MgS (P63/mmc)
functional: r2SCAN
theoretical density: 2.60 g/cm^3
energy relative to competing phases: 129 meV/atom
E_coh: 3.88 eV atom⁻¹
experiment: MgS (Fm-3m): density = 2.66 g/cm³ (calculated from X-ray cell), cohesive energy = 739 kJ/mol (heats of formation)

InY₅As₄ (Cmcm, No. 63)
functional: r2SCAN
theoretical density: 5.61 g/cm^3
energy relative to competing phases: 20 meV/atom
E_coh: 5.01 eV atom⁻¹
Fermi-level density of states: 0.23 per eV per atom

Si3SbBr (P3m1)
functional: r2SCAN+rVV10
theoretical density: 3.61 g/cm^3
energy relative to competing phases: 90 meV/atom
E_coh: 3.87 eV atom⁻¹

TiTh₃N₄ (Pmmm, No. 47)
functional: r2SCAN
theoretical density: 10.57 g/cm^3
energy relative to competing phases: 56 meV/atom
E_coh: 6.93 eV atom⁻¹
Fermi-level density of states: 0.39 per eV per atom

Ac₂BaS₄ (I4̄2d, No. 122)
functional: r2SCAN+rVV10
theoretical density: 6.30 g/cm^3
energy relative to competing phases: -25 meV/atom
E_coh: 5.74 eV atom⁻¹

Pt2SnSi (P21/m)
functional: PBEsol
theoretical density: 12.78 g/cm^3
energy relative to competing phases: 47 meV/atom
Fermi-level density of states: 0.35 per eV per atom

Ti₁₄Ba₃N₂₁ (R3, No. 146)
functional: r2SCAN
theoretical density: 4.63 g/cm^3
energy relative to competing phases: 36 meV/atom
E_coh: 6.13 eV atom⁻¹
Fermi-level density of states: 0.24 per eV per atom

Al₇C₃N₃ (P6₃mc, No. 186)
functional: r2SCAN
theoretical density: 3.09 g/cm^3
E_coh: 5.60 eV atom⁻¹
experiment: density = 3.102 g/cm³ (X-ray density, X-ray diffraction)

La3V2N6 (I4/mmm)
functional: r2SCAN
theoretical density: 6.58 g/cm^3
energy relative to competing phases: -140 meV/atom
E_coh: 6.07 eV atom⁻¹
Fermi-level density of states: 0.25 per eV per atom

NdSc(BO3)2 (R-3)
functional: r2SCAN
theoretical density: 4.42 g/cm^3
energy relative to competing phases: 17 meV/atom

NbSb₃N₃₆ (P1, No. 1), non-spin-polarized
functional: r2SCAN+rVV10
theoretical density: 3.01 g/cm^3
E_coh: 4.17 eV atom⁻¹

Hf2Ga2N (P63/mmc)
functional: r2SCAN
theoretical density: 10.24 g/cm^3
energy relative to competing phases: 144 meV/atom
E_coh: 5.56 eV atom⁻¹
Fermi-level density of states: 0.47 per eV per atom

MgCd3Te4 (R3m)
functional: r2SCAN
theoretical density: 5.19 g/cm^3
energy relative to competing phases: 1 meV/atom
E_coh: 2.44 eV atom⁻¹

corundum-type Ti2O3 (R-3c)
functional: r2SCAN
theoretical density: 4.63 g/cm^3
energy relative to competing phases: -21 meV/atom
E_coh: 6.74 eV atom⁻¹
Fermi-level density of states: 0.22 per eV per atom
experiment: density = 4.6 g/cm³ (hexagonal, theoretical density), cohesive energy = 6.7 eV per atom (heat of atomization of crystalline solid)

Si₄₁C₃₉ (Cm, No. 8)
functional: r2SCAN
theoretical density: 3.19 g/cm^3
energy relative to competing phases: 50 meV/atom
E_coh: 6.35 eV atom⁻¹

MnReSbO7 (P-3)
functional: r2SCAN+U+rVV10
theoretical density: 5.63 g/cm^3
energy relative to competing phases: 26 meV/atom

CuVS3 (C2221)
functional: r2SCAN
theoretical density: 3.09 g/cm^3
energy relative to competing phases: 139 meV/atom
E_coh: 4.15 eV atom⁻¹

InO (I4/mmm, No. 139)
functional: r2SCAN
theoretical density: 5.97 g/cm^3
energy relative to competing phases: -5 meV/atom
E_coh: 4.17 eV atom⁻¹

3R-InCuO₂
functional: r2SCAN
theoretical density: 6.39 g/cm^3
energy relative to competing phases: 21 meV/atom
E_coh: 4.32 eV atom⁻¹

CoMnNb (Imma, No. 74)
functional: r2SCAN
theoretical density: 8.57 g/cm^3
energy relative to competing phases: 101 meV/atom
E_coh: 4.87 eV atom⁻¹
Fermi-level density of states: 0.99 per eV per atom

Ga₁₂La₅SrBa₂ (Pmm2, No. 25)
functional: r2SCAN+rVV10
theoretical density: 5.84 g/cm^3
energy relative to competing phases: 47 meV/atom
E_coh: 3.87 eV atom⁻¹
Fermi-level density of states: 0.64 per eV per atom

T2-Al₂MgC₂ (P3̄m1, No. 164)
functional: r2SCAN
theoretical density: 2.98 g/cm^3
energy relative to competing phases: -35 meV/atom
E_coh: 5.01 eV atom⁻¹

Sn₅CdHg₆Cu₁₁BTe₂₄ (P1, No. 1)
functional: HSEsol
theoretical density: 6.81 g/cm^3

KEr2CuS4 (Cmcm)
functional: r2SCAN
theoretical density: 5.30 g/cm^3
energy relative to competing phases: -21 meV/atom